crystal  case  method  remark  result
unsupported (011) nanosheet comprising 8 cationic layers of m-Hf0.5Zr0.5O2 (P21/c)  alternating planes of hafnium and zirconium, uptake of 2 H2O per 38 Å² cell on each face  one-shot HSE06 on r2SCAN+rVV10 orbitals and geometries  not checked against measurements; sensitive to the arrangement of H; the k-mesh can miss a band edge  IE (higher-E_vac face) 7.60 eV; IP (surface with the lower vacuum level) 7.48 eV; E_EA on the high-vacuum-level side of the film 2.02 eV; depth of the conduction band minimum below the lower of the two surface vacuum levels 1.89 eV; computed electronic band gap (counting any surface states) 5.58 eV
freestanding anatase-phase (I41/amd) TiO2 nanosheet with (110) faces and 4 cation layers  pristine surface  r2SCAN+rVV10  not checked against measurements; the k-mesh can miss a band edge  ionisation energy (mean of both faces) 7.51 eV; electron affinity χ (two-surface average) 4.23 eV; computed electronic band gap (counting any surface states) 3.28 eV
unsupported (10-10) nanosheet of 7 cation layers taken from the wurtzite polymorph of GaN (P6_3mc)  pristine surface  one-shot HSE06 on r2SCAN+rVV10 orbitals and geometries  not checked against measurements; the k-mesh can miss a band edge  ionisation energy (mean of both faces) 6.50 eV; electron affinity χ (two-surface average) 3.61 eV; computed electronic band gap (counting any surface states) 2.90 eV
a free-standing (011) film of 8 cation layers cut from polar orthorhombic (Pca21) HfO2  polar axis c, with 4 H2O taken up on each face and 1 × (H⁺ taken off on the positive face and H⁺ added on the negative face) per 37 Å² cell  r2SCAN+rVV10  not checked against measurements; some molecules are loosely bound and turn easily; sensitive to the arrangement of H; the k-mesh can miss a band edge  ionization potential E_vac − E_VBM at the positively polarized surface 7.03 eV; ionization potential of the negatively polarized surface 5.45 eV; EA of the positively polarized surface 2.35 eV; electron affinity (negative polarization face) 0.77 eV; computed electronic band gap (counting any surface states) 4.68 eV
unsupported (-111) nanosheet comprising 5 cationic layers of m-ZrO2 (P21/c)  O-to-N exchange at 3:2, 1× per face per 44 Å² cell  one-shot HSE06 on r2SCAN+rVV10 orbitals and geometries  not checked against measurements; the k-mesh can miss a band edge  ionisation energy (mean of both faces) 6.47 eV; electron affinity χ (two-surface average) 1.67 eV; computed electronic band gap (counting any surface states) 4.81 eV
unsupported (0001) nanosheet of 6 cation layers taken from the wurtzite polymorph of ZnO (P6_3mc)  2×2 surface unit cell, area 36 Å², 2 Cl⁻ added to the positively charged face and an equal number of H⁺ to the negatively charged face  one-shot HSE06 on r2SCAN+rVV10 orbitals and geometries  this method missed its lab check; sensitive to the arrangement of H; the k-mesh can miss a band edge  ionisation energy I from bulk E_v at the surface with positive bound charge 8.34 eV; IE from the bulk valence band edge (P⁻ face) 5.91 eV
free-standing α-Al2O3(01-12) thin film (corundum, R-3c, 8 cation layers)  indexed with a = 4.8 Å, b = 4.8 Å, c = 13.0 Å, coverage of 1 NH3 per 24 Å² on each surface  one-shot HSE06 on r2SCAN+rVV10 orbitals and geometries  this method missed its lab check; sensitive to the arrangement of H; the k-mesh can miss a band edge  bulk-referenced ionization potential (average of the two surfaces) 5.55 eV
isolated slab with 6 metal-atom layers built from bulk ferroelectric Pca21 HfO2 in the (001) orientation  polar axis c, 1×2 cell, with 2 × (OH⁻ added on the positive face and H⁺ added on the negative face), doped with 1 Al for Hf and 1 F for O per 52 Å² cell, dopants in the outermost cation layer at the polarization's positive face  r2SCAN+rVV10  not checked against measurements; sensitive to the arrangement of H; the k-mesh can miss a band edge  ionization potential E_vac − E_VBM at the positively polarized surface 6.85 eV; ionization potential of the negatively polarized surface 5.88 eV; EA of the positively polarized surface 2.62 eV; electron affinity (negative polarization face) 1.64 eV; computed electronic band gap (counting any surface states) 4.24 eV